| formula | space group | theory | electron effective mass [m_e] | observed |
|---|---|---|---|---|
| ZnAs2 (zinc arsenide) | Pna2_1, no. 33 | TASK | 0.50 | ZnAs2 (monoclinic, P21/c): electron mass = 0.35 m_e |